Simulation summary

| crystal | system | theory | remark | Bader atomic charge on the reacting O centre at the saddle point [e] | Bader atomic charge on the reacting H centre at the saddle point [e] | Bader atomic charge on the reacting Zn centre at the saddle point [e] | Bader atomic charge on the reacting C centre at the saddle point [e] |
|---|---|---|---|---|---|---|---|
| α-cristobalite SiO2(101) surface with 4.9 single silanol groups/nm² | reaction Y-O-H* + ZnEt2 → Y-O-ZnEt* + C2H6 (next cycle's ligand exchange; following O-H* + YCp3 → O-Y(C5H5)2* + CpH and then O-Y(C5H5)2* + H2O → O-Y(C5H5)(OH)* + CpH and then O-Y(C5H5)(OH)* + H2O → O-Y(OH)2* + CpH; the grafted Y is bonded to three O and one OH of the surface), slab area 1.63 nm² per cell | r2SCAN+rVV10 | a surface group had already gained or lost an atom, unlike in the equation; the reference surface relaxed to a lower form; the starting fragment isn't quite the equation's; charges from the smooth valence density | -1.32 | 0.43 | 0.94 | -0.31 |